DFT results

In8N7Sb (P-4m2, #115); PBEsol; B0 111 GPa
TaMoN (P4/nmm); BEEF-vdW; B0 297 GPa
CrCu4 (P-1); PET-OMat-S (machine-learned potential) (remark: not the ground state); B0 120 GPa
Be2CuAlTe4 (I-42m, #121); SevenNet-l3i5 (machine-learned potential); B0 46 GPa
Na3In3Ga2N6 (P-6, #174); SevenNet-l3i5 (machine-learned potential); B0 64 GPa
Li6AsP (P-6m2); LDA; B0 42 GPa
Zr3Ir2RhAl3 (P-62m, #189); PBEsol; B0 172 GPa
TaIr3 (Pmmn); PET-OMat-S (machine-learned potential); B0 322 GPa
Mg3NbAu4 (P4/mmm); r2SCAN; B0 111 GPa
CoNi2Cu3Sn6 (P3m1); MACE-MPA-0 (machine-learned potential); B0 90 GPa
TiMo3 (Fm-3m), at 5 GPa; HSE06; B0 263 GPa
Cd3Sn2Se2Te3 (C2/m); PET-OMat-S (machine-learned potential); B0 30 GPa